First-principles data

compound  space group  system  functional  remark  transition level ε(3-/2-) measured from the VBM [eV]  transition level ε(3-/2-) measured down from the CBM [eV]
α-Al2O3  R-3c  F on O's site next to a vacancy of O  PBE0  F_O–v_O(-2) has rearranged away from the named sites; at or just beyond a band edge in HSE06  8.53  0.32